First-principles data

1. a-GaZnO (Ga:Zn = 1:1), Zn atom (bonded to 3 O; to 4 O without the defect; 2.84 Å from the defect) at interstitial H (charge -1; as a hydroxyl; nearest metals Ga at 2.5 Å, Ga at 2.5 Å, Zn at 2.5 Å, Zn at 2.6 Å and Zn at 2.8 Å): DFT (r2SCAN) (remark: not checked against measurements; a learned potential made the glass; metals trap two of the electrons, and in HSE06 such forms are almost never as stable as charge +1; without the cell's charged background, about 0.2 eV higher per unit of positive charge; with the core hole its sign may differ) initial-state Zn 1s core-level shift (CLS) from the mean Zn binding energy in the defect-free film 0.67 eV, defect-induced initial-state shift in the Zn 1s binding energy of the same atom 0.37 eV
2. amorphous InGaZnO4 quenched at 3 K/ps, Zn atom (neighbours O at 2.00, 2.03, 2.05 and 2.23 Å; H at 1.79 Å; nearest metal In at 2.93 Å; 1.79 Å from the defect) at interstitial H (charge -1; as H on metal; nearest metals Zn at 1.8 Å, In at 1.9 Å, Zn at 2.5 Å, In at 3.4 Å and Zn at 3.5 Å): DFT (r2SCAN) (remark: not checked against measurements; a learned potential made the glass; usually not the lowest form at this charge; includes a lasting rearrangement of the glass; without the cell's charged background, about 0.2 eV higher per unit of positive charge; with the core hole its sign may differ) initial-state Zn 1s core-level shift (CLS) from the mean Zn binding energy in the defect-free film 0.45 eV, defect-induced initial-state shift in the Zn 1s binding energy of the same atom 0.47 eV
3. amorphous In-Zn oxide (In:Zn = 1:3), Zn atom (bonded to 4 O; 3.88 Å from the defect) at an O vacancy holding one H (charge -1; as H on metal; the missing O was bonded to 4 Zn; nearest metals Zn at 1.3 Å, Zn at 1.7 Å, Zn at 1.7 Å, Zn at 2.8 Å and In at 3.3 Å): DFT (r2SCAN) (remark: not checked against measurements; a learned potential made the glass; it may ionize in a larger cell; metals trap two of the electrons, and in HSE06 such forms are almost never as stable as charge +1; includes a lasting rearrangement of the glass; without the cell's charged background, about 0.2 eV higher per unit of positive charge; with the core hole its sign may differ) initial-state Zn 1s core-level shift (CLS) from the mean Zn binding energy in the defect-free film 0.21 eV, defect-induced initial-state shift in the Zn 1s binding energy of the same atom -0.12 eV
4. amorphous In-Ga-Zn oxide (In:Ga:Zn = 1:3:6), Zn atom (bonded to 4 O; 2.96 Å from the defect) at interstitial H (charge -1; as a hydroxyl; nearest metals Ga at 2.4 Å, Zn at 2.6 Å, In at 2.7 Å, In at 2.7 Å and Zn at 3.0 Å): DFT (r2SCAN) (remark: not checked against measurements; a learned potential made the glass; metals trap two of the electrons, and in HSE06 such forms are almost never as stable as charge +1; without the cell's charged background, about 0.2 eV higher per unit of positive charge; with the core hole its sign may differ) initial-state Zn 1s core-level shift (CLS) from the mean Zn binding energy in the defect-free film 0.27 eV, defect-induced initial-state shift in the Zn 1s binding energy of the same atom 0.18 eV